crystal; system; theory; remark; result
bare (0001) surface of α-Al2O3; "F atom (bonded to C; F-C 1.38 Å; one of 2 alike) of intact adsorbed hexafluorobutadiene, at a coverage of 0.73/nm²"; r2SCAN on r2SCAN+rVV10 geometries; -; "ground-state QTAIM charge of F -0.67 e; Bader charge of F with the core hole (hole charge included) 0.06 e; core-hole-induced increase in the adsorbate's Bader electron count (overestimates CT) 0.16"
bare monoclinic HfO2(-111); "F atom (in F5Mo; bonded to Mo; one of 3 alike) of reacted MoF6 (split into F5Mo (on Hf and O) and F (on Hf)), coverage 0.76 per nm²"; r2SCAN on r2SCAN+rVV10 geometries; other products may be lower; "ground-state QTAIM charge of F -0.56 e; initial-state F 1s CLS range over like atoms (max − min) 0.16 eV"
Si(100)-(2×1) with the dangling bond of every dimer atom saturated by one F; "surface F atom (bonded to Al of the adsorbate; 1.0 Å below the adsorbate-free surface's top heavy atom) beside reacted AlMe3 (split into C2H6AlF (with F from the slab, on F) and CH3 (on Si)), at a coverage of 0.85/nm²"; r2SCAN on r2SCAN+rVV10 geometries; other products may be lower; "ground-state QTAIM charge of F -0.88 e; Bader charge of F with the core hole (hole charge included) -0.07 e"
OH-terminated α-cristobalite SiO2(101) bearing 4.9 single Si–OH groups per square nanometer; F atom (bonded to Si of the surface) of reacted ClF3 (split into ClF2HO (with OH from the slab, with no bond to the surface) and F (on Si)), at a coverage of 0.61/nm²; r2SCAN on r2SCAN+rVV10 geometries; other products may be lower; "ground-state QTAIM charge of F -0.85 e; Bader charge of F with the core hole (hole charge included) -0.02 e; core-hole-induced increase in the adsorbate's Bader electron count (overestimates CT) 0.14"
TiN(111), with a full layer of O in the places of the next N, and H on one O in three; "F atom (bonded to Ti of the surface; one of 2 alike) of reacted XeF2 (split into Xe (with no bond to the surface) and 2 × F (on Ti)), coverage 1.08 per nm²"; r2SCAN on r2SCAN+rVV10 geometries; "an idealized termination; other products may be lower"; "ground-state QTAIM charge of F -0.66 e; Bader charge of F with the core hole (hole charge included) 0.01 e; core-hole-induced increase in the adsorbate's Bader electron count (overestimates CT) 0.36; initial-state F 1s CLS range over like atoms (max − min) 0.10 eV"
bare amorphous InGaZnO4; "F atom (in C5HF6O2; bonded to C; one of 6 alike) of reacted hexafluoroacetylacetone (enol) (split into C5HF6O2 (on In and Zn) and H (on O)), coverage 0.86 per nm²"; r2SCAN on r2SCAN+rVV10 geometries; "one small patch, and a learned potential made the glass; other products may be lower"; "ground-state QTAIM charge of F -0.65 e; Bader charge of F with the core hole (hole charge included) 0.07 e; core-hole-induced increase in the adsorbate's Bader electron count (overestimates CT) 0.13; initial-state F 1s CLS range over like atoms (max − min) 0.38 eV"
hydroxylated anatase TiO2(001) surface (4.7 terminal OH/nm²); "F atom (in F5Mo; bonded to Mo; one of 3 alike) of reacted MoF6 (split into F5MoO (with O from the slab, on Ti) and F (on Ti)), at a coverage of 0.78/nm²"; r2SCAN on r2SCAN+rVV10 geometries; "the real surface's full reconstruction is left out; other products may be lower"; "ground-state QTAIM charge of F -0.56 e; initial-state F 1s CLS range over like atoms (max − min) 0.24 eV"
Mo(110), with half a layer of O in threefold hollows (2×1); "F atom (in F3S; bonded to S; F-S 1.55 Å; one of 2 alike) of reacted SF6 (split into F3S (on O) and 3 × F (on Mo)), coverage 0.89 per nm²"; r2SCAN on r2SCAN+rVV10 geometries; other products may be lower; "ground-state QTAIM charge of F -0.66 e; Bader charge of F with the core hole (hole charge included) 0.00 e; core-hole-induced increase in the adsorbate's Bader electron count (overestimates CT) 0.81; initial-state F 1s CLS range over like atoms (max − min) 0.05 eV"
(100)-oriented Si0.5Ge0.5 with a bare surface (tilted dimers, p(2×2) superstructure); "F atom (bonded to C; one of 6 alike) of intact adsorbed hexafluoroacetylacetone (enol), at a coverage of 0.82/nm²"; r2SCAN on r2SCAN+rVV10 geometries; one random arrangement of the alloy; "ground-state QTAIM charge of F -0.67 e; Bader charge of F with the core hole (hole charge included) 0.07 e; core-hole-induced increase in the adsorbate's Bader electron count (overestimates CT) 0.18; initial-state F 1s CLS range over like atoms (max − min) 0.33 eV"
pristine NiSi(010) in the Pnma setting with b as the smallest lattice parameter; "F atom (bonded to N; one of 3 alike) of intact adsorbed NF3, at a coverage of 0.89/nm²"; r2SCAN on r2SCAN+rVV10 geometries; "the thin slab distorts; the surface is metastable, as it has a lower form; at best metastable, as a reacted form is lower"; "ground-state QTAIM charge of F -0.29 e; Bader charge of F with the core hole (hole charge included) 0.13 e; core-hole-induced increase in the adsorbate's Bader electron count (overestimates CT) 0.80; initial-state F 1s CLS range over like atoms (max − min) 0.08 eV"